DFT results

crystal; space group; system; method; remark; result
AcLaTl2Te4; P2/m, monoclinic; -; SevenNet-l3i5 (machine-learned potential); -; elastic Debye temperature θ_D 120.1 K
La2Au3Zn6; P31m, trigonal; neutral zinc monovacancy (VZn) (8-fold site), 33-atom supercell, referenced to the pure elements; DFT-HSE06; doubtful: it includes the strain energy of another functional's geometry; defect formation enthalpy ΔH_f 0.84 eV